Calculated properties

When Fe₄Pt₄Pd₂Mn₅Ni in P2/m is calculated with DFT-HSE06 (remark: not the ground state; doubtful: it includes the strain energy of another functional's geometry), the E_f is -0.39 eV/atom.